Relaxed structures from a DFT study of O on N's site next to Sc on Al's site in AlN (P63mc)

They can include metastable forms, forms that only their symmetry keeps from distorting, and reference structures, such as a clean host or a free molecule. Many lattices were held, and may come from another functional. Learned potentials proposed many of the starting structures, and made any amorphous part.

A supercell with the defect (79 Al, 79 N, 1 O and 1 Sc atoms, net moment 1 μB), relaxed in HSE06:
160
Lattice="-12.4285 0 0 6.2142 -5.3817 9.9579 -1.5536 13.4542 0" pbc="T T T"
Al -12.433 1.789 0.004
Al -9.32 1.792 0.004
Al -6.216 1.794 0.003
Al -3.11 1.789 0.002
Al -10.88 4.449 -0.001
Al -7.77 4.484 0
Al -4.667 4.483 -0.001
Al -7.771 9.871 0.017
Al -1.547 9.866 0.019
Al -12.425 12.561 0.002
Al -9.32 12.561 0.006
Al -6.212 12.557 0
Al -3.108 12.552 0
O -0.294 7.213 1.711
N -9.154 7.244 1.83
N -10.877 -0.894 1.9
N -7.758 -0.888 1.905
N -4.655 -0.894 1.903
N -1.551 -0.916 1.902
N -9.311 1.773 1.903
N -6.211 1.794 1.905
N -3.107 1.787 1.904
N -0.018 1.766 1.902
N -10.89 4.36 1.862
N -7.767 4.481 1.903
N -4.66 4.481 1.903
N -1.554 4.481 1.889
N -6.186 7.177 1.896
N -3.143 7.178 1.887
N -1.516 9.838 1.918
N -10.866 9.917 1.86
N -7.767 9.883 1.913
N -4.656 9.866 1.9
Al -10.878 0.895 2.486
Al -7.76 0.896 2.496
Al -4.661 0.895 2.492
Al -1.56 0.877 2.49
Al -9.325 3.567 2.485
Al -6.215 3.583 2.492
Al -3.111 3.575 2.488
Al -0.002 3.554 2.486
Al -1.659 6.25 2.471
Al -7.722 6.281 2.487
Al -4.67 6.276 2.492
Sc -10.885 6.403 2.462
Al -9.344 8.979 2.5
Al -6.217 8.972 2.485
Al -3.1 8.975 2.487
Al 0.08 8.952 2.527
Al -1.544 11.646 2.489
Al -10.872 11.681 2.483
Al -7.762 11.666 2.494
Al -4.662 11.656 2.49
N -9.322 -1.794 4.386
N -6.209 -1.787 4.397
N -3.111 -1.793 4.393
N -0.004 -1.789 4.389
N -7.764 0.898 4.4
N -4.66 0.902 4.396
N -1.559 0.896 4.393
N 1.552 0.896 4.388
N -9.319 3.583 4.39
N -6.212 3.588 4.396
N -3.099 3.594 4.389
N 0.002 3.584 4.389
N -7.76 6.283 4.391
N -4.65 6.281 4.391
N -1.527 6.296 4.351
N -9.316 8.978 4.409
N -6.212 8.969 4.388
N -3.108 8.973 4.388
N -0.017 8.989 4.428
N 1.569 6.266 4.536
Al -7.769 -0.902 4.973
Al -4.659 -0.892 4.985
Al -1.556 -0.898 4.975
Al 1.552 -0.899 4.976
Al -9.324 1.793 4.973
Al -6.212 1.794 4.986
Al -3.107 1.796 4.981
Al -0.002 1.791 4.975
Al -7.772 4.488 4.975
Al -4.657 4.488 4.974
Al -1.54 4.491 4.97
Al 1.559 4.465 5.009
Al -9.304 7.187 5.017
Al -6.209 7.179 4.981
Al -3.097 7.185 4.975
Al 0.017 7.196 5.016
Al -7.762 9.87 4.979
Al -4.663 9.866 4.977
Al -1.566 9.879 4.99
Al 1.555 9.868 4.991
N -6.21 -3.587 6.881
N -3.108 -3.59 6.877
N -0.008 -3.582 6.89
N 3.106 -3.59 6.89
N -7.774 -0.907 6.87
N -4.66 -0.89 6.892
N -1.555 -0.9 6.872
N 1.55 -0.899 6.877
N -6.215 1.792 6.9
N -3.111 1.796 6.888
N -0.004 1.795 6.873
N 3.099 1.794 6.873
N -7.771 4.487 6.877
N -4.658 4.491 6.87
N -1.548 4.494 6.867
N 1.554 4.466 6.907
N -9.305 7.182 6.911
N -6.212 7.177 6.879
N -3.098 7.177 6.871
N -0.01 7.182 6.906
Al -7.788 0.884 7.437
Al -6.214 3.603 7.45
Al -6.218 -1.797 7.461
Al -3.103 -1.797 7.465
Al -0.004 -1.791 7.472
Al 3.101 -1.797 7.468
Al -4.657 0.897 7.484
Al -1.549 0.892 7.455
Al 1.546 0.896 7.46
Al -3.102 3.6 7.454
Al -0.005 3.585 7.476
Al 3.111 3.585 7.477
Al -7.76 6.279 7.481
Al -4.655 6.288 7.459
Al -1.554 6.281 7.483
Al 1.556 6.276 7.458
Al -6.214 8.971 7.471
Al -3.108 8.971 7.472
Al -0.006 8.976 7.478
Al 3.111 8.975 7.479
N -1.543 0.887 9.344
N 4.624 0.879 9.333
N -3.104 3.606 9.343
N -4.662 -4.481 9.371
N -1.554 -4.484 9.37
N 1.55 -4.483 9.377
N 4.658 -4.486 9.377
N -6.228 -1.8 9.355
N -3.102 -1.797 9.36
N -0.003 -1.794 9.372
N 3.098 -1.799 9.369
N -4.675 0.909 9.428
N 1.544 0.892 9.359
N -6.213 3.599 9.352
N -0.007 3.587 9.376
N 3.115 3.587 9.378
N -7.762 6.274 9.381
N -4.658 6.295 9.353
N -1.555 6.28 9.377
N 1.553 6.277 9.367
Al -6.278 1.804 9.826
Al 4.652 -0.91 9.94
Al -3.065 1.819 9.927
Al 3.084 1.793 9.944
Al -4.653 4.504 9.936
Al -0.002 1.792 9.956
Al 1.552 4.486 9.956
